According to WC, InAl3As2Sb2 (P3m1) (remark: doubtful: it includes the strain energy of another functional's geometry) has an energy of formation of -0.20 eV/atom. At the WC level, Rb2MgMnF6 (Fm-3m) (no spin) shows a volume of 13.2 Å³/atom. According to r2SCAN, RhSn2 (Fm-3m) has a lattice constant a of 6.352 Å, a density of 8.821 g/cm³ and a mean distance to the nearest neighbour of 2.750 Å. Experimentally, RhSn2 (CoGe2 type) has a density of 9.39 g/cm³ (low-temperature form). At the PBEsol level, Sc2S2Te (Immm) (-1.5% biaxial strain in the (001) plane) shows a mean electron mass of 0.49 m_e.